Simulation summary

| Crystal | Symmetry | System | Functional | Remark | γ_surf [J/m2] | experiment |
|---|---|---|---|---|---|---|
| (11-20) BaPbH6 surface | R-3m, No. 166 | 7.2 Å thick | PBEsol | - | 0.24 | - |
| (100) VWMoSi6 surface | Fmm2, No. 42 | 6.8 Å thick | SevenNet-l3i5 (machine-learned potential) | - | 1.65 | - |
| AuGaTe2 | P3m1 | (11-20) surface, 4.4 Å film | LDA | - | 0.22 | - |
| β-Sn | I41/amd | (110) surface, 4.2 Å film | PBEsol | doubtful: it includes the strain energy of another functional's geometry | 0.51 | Sn (I41/amd): mean surface energy 0.685 J/m² (in Sn vapour, wire stretching) |
| TaMo | Cmmm | (010) surface, 11.7 Å film | PBE | - | 2.53 | - |
| (001) Ba2CuO3 surface | Immm, No. 71 | 6.5 Å thick | PBEsol | - | 0.44 | - |
| (11-20) MgZnSSe surface | P3m1, No. 156 | 8.1 Å thick | PET-MAD-S 1.6 (machine-learned potential) | - | 0.51 | - |
| (100) Pt2GeSi surface | Pmn2_1, No. 31 | 3.7 Å thick | PET-MAD-S 1.6 (machine-learned potential) | - | 0.98 | - |
| (110) cubic boron arsenide surface | - | 5.1 Å thick | PET-OMAD-S+D3(BJ) (machine-learned potential) | - | 2.02 | - |
| alpha-quartz GeO2 | P3221 | (0001) surface, 7.5 Å film | LDA | - | 1.01 | - |
| (11-20) NaCuAs surface | P6_3/mmc, No. 194 | 4.1 Å thick | r2SCAN | doubtful: it includes the strain energy of another functional's geometry | 0.77 | - |
| (11-20) MgZnSe2 surface | P3m1, No. 156 | 4.1 Å thick | PET-OMAD-S (machine-learned potential) | - | 0.35 | - |
| (0001) W3Re surface | R-3m, No. 166 | 5.4 Å thick | PET-OMat-S (machine-learned potential) | - | 3.17 | - |
| Ga2Al3As2Sb3 | Cm | (010) surface, 6.4 Å film | PBE | - | 0.57 | - |
| (110) zinc telluride surface | F-43m, No. 216 | 13.1 Å thick | LDA | - | 0.48 | surface energy 0.56 J/m² ((110) face, fracture energy, fracture experiments) |
| (10-10) 2H-gallium antimonide surface | - | 11.2 Å thick | PET-OMAD-S (machine-learned potential) | - | 0.45 | - |
| (0001) alumina surface | P3_121, No. 152 | 11.0 Å thick | LDA | doubtful: it includes the strain energy of another functional's geometry | 1.63 | Al2O3 (phase not stated): mean surface energy 0.9 J/m² |
| (11-20) HgZnSSe surface | R3m, No. 160 | 12.2 Å thick | r2SCAN | doubtful: it includes the strain energy of another functional's geometry | 0.31 | - |
| (11-20) CdHgSSe surface | R3m, No. 160 | 4.2 Å thick | PBEsol | - | 0.24 | - |
| (11-20) ZrWC2 surface | P-6m2, No. 187 | 9.1 Å thick | MACE-MPA-0 (machine-learned potential) | - | 2.51 | - |
| (10-10) tin dioxide surface | P3_121, No. 152 | 7.6 Å thick | SevenNet-l3i5 (machine-learned potential) | - | 0.70 | - |
| corundum-type In2O3 | R-3c | (0001) surface, 7.2 Å film | MACE-MPA-0 (machine-learned potential) | - | 1.07 | - |
| alpha-LiAlO2 | R-3m | (11-20) surface, 8.4 Å film | PBEsol | - | 2.19 | - |
| CGeSi4 | Imm2 | (010) surface, 7.2 Å film | PBE | doubtful: it includes the strain energy of another functional's geometry | 1.03 | - |
| (111) cesium hexabromoselenate surface | Fm-3m, No. 225 | 6.2 Å thick | PBEsol | - | 0.07 | - |
| (010) magnesium metavanadate surface | C2/m, No. 12 | 6.9 Å thick | LAK | doubtful: it includes the strain energy of another functional's geometry | 0.60 | - |
| (110) MgAgAs-type LuNiSb surface | - | 10.9 Å thick | PBEsol | - | 1.53 | - |
| (001) Zr3CN2 surface | I4/mmm, No. 139 | 20.8 Å thick | r2SCAN | doubtful: it includes the strain energy of another functional's geometry | 1.29 | - |
| NiAl6 | R-3m | (11-20) surface, 7.0 Å film | r2SCAN | doubtful: it includes the strain energy of another functional's geometry | 1.23 | - |
| (001) Ru2GeSi surface | P2_1, No. 4 | 9.7 Å thick | PBEsol | doubtful: it includes the strain energy of another functional's geometry | 2.42 | - |
| (100) Rh2Sn surface | Pnma, No. 62 | 5.5 Å thick | PET-OMAD-S (machine-learned potential) | - | 1.46 | - |
| (110) B2 rhodium aluminide surface | Pm-3m, No. 221 | 8.5 Å thick | PBE | - | 1.79 | - |